DFT results

LiMgPtSn (F-43m, no. 216) was studied in r2SCAN, where its ρ(300 K) equals 8.9 μΩ·cm.

NaMg2AlTe4 (I-42m, no. 121) was studied in PBEsol, where its E_form equals -0.71 eV/atom.

Within r2SCAN, YInF4 (C2/c, no. 15) is found to have an avg. NN distance at the Y site (6 neighbors) of 2.182 Å.

HfSn3S6Te2 (P3m1, no. 156) was studied in r²SCAN+D3(BJ)+SOC, where its E_form equals -0.71 eV/atom.

Within optB88-vdW, BaRaPb2F8 (P4/mmm) (remark: doubtful: it includes the strain energy of another functional's geometry) is found to have an alloy formation enthalpy from the Pm-3m parent compounds BaRa3F8 and BaPb3F8 of 10.77 meV per atom.

Within PET-OMat-S (machine-learned potential), CoTe5 (P2/m, no. 10) (at 2 GPa) (remark: doubtful; without LO-TO splitting) is found to have a maximum zone-center phonon frequency (no LO-TO splitting) of 222 cm-1.

Within PBEsol, FrRb2Ag3P2 (R-3m, no. 166) is found to have a Hill shear modulus of 12.01 GPa, a VRH-averaged elastic modulus E of 31.18 GPa, a c11 of 40.60 GPa, a c12 of 13.70 GPa and a c13 of 19.77 GPa.

SrInP (P3m1, no. 156) was studied in WC, where its harmonic mean of the directional hole effective masses equals 0.246 mₑ.